Calculated properties

According to r2SCAN+rVV10, initially bare α-Al2O3(1-102), after replacing 6.6 O per nm² by 2 Cl each (1.22 nm² cell) (remark: a rebuilt layer, which a real surface needn't reach; from a provisional projection) has a mean ICOHP of the intact Al–O back bonds before modification, for surface Al bonded to 1 Cl of the added atoms of -4.77 eV and a post-modification mean ICOHP of surviving back bonds to O at surface Al bonded to 1 added Cl of -4.85 eV.